Computed values

Formula & Space group & Case & Theory & Remark & Result \\
\hline
Ni3Pt4Al & I4/mmm & (114) surface, no spin & DFT-r2SCAN & - & work function Φ 5.3 eV \\
CuAl2-type Fe$_2$B(101) surface & - & - & DFT-r2SCAN & - & E$_{surf}$ 2.6 J/m² \\
orthorhombic intermetallic NiRh$_2$(001) surface & Immm, No. 71 & - & DFT-r2SCAN & - & E$_{surf}$ 2.4 J/m² \\
red ZnP$_2$ & - & lithium interstitial & the study of a defect in DD-RSH-CAM (with r2SCAN's lattice and size correction) & - & DD-RSH-CAM donor transition level below the conduction band minimum 0.20 eV; DD-RSH-CAM depth of the defect's deepest level from the nearer band edge 0.20 eV \\
rhombohedral Pm$_2$SCl$_2$ & R-3m, No. 166 & - & rev-vdW-DF2 & - & mass per unit volume 5.09 g cm⁻³; ΔE vs. competing phases -20 meV atom⁻¹; DOS(E$_F$) 0.34 per eV per atom \\
cubic intermetallic Sc$_2$PdAg(331) surface & Fm-3m, No. 225 & - & DFT-r2SCAN & - & E$_{surf}$ 1.3 J/m² \\
β-Nb$_2$C & - & - & DFT-r2SCAN & −3.56 eV on another face & E$_{ads}$(O) from r2SCAN -2.849 eV \\
hexagonal zirconium cobalt arsenide Zr$_6$CoAs$_2$ & P-62m, No. 189 & - & DFT-r2SCAN & - & net magnetization 0.0 μB per atom \\
NbSi & Pnma & - & DFT-r2SCAN & - & mean formation energy of a set of vacancies 0.93 eV \\
cubic Mg$_3$SbN & Pm-3m, No. 221 & face: (1 1 0), atoms: as cut & a search for surface states (r2SCAN) & - & calculated combined extension of occupied and unoccupied surface states into the gap 1.23 eV \\
monoclinic barium bismuth oxide Ba$_2$Bi$_2$O$_5$ & P2$_1$/c, No. 14 & neutral bismuth vacancy & DFT-r2SCAN & - & change in net spin moment caused by a single vacancy 1 μB \\
rhombohedral Zn$_4$SeS$_3$ & R3m, No. 160 & - & DFT-HSE06 & - & calculated smallest direct gap 2.64 eV; calculated band gap including spin-orbit coupling 2.51 eV; mass per unit volume 4.37 g cm⁻³; ΔE vs. competing phases 10 meV atom⁻¹ \\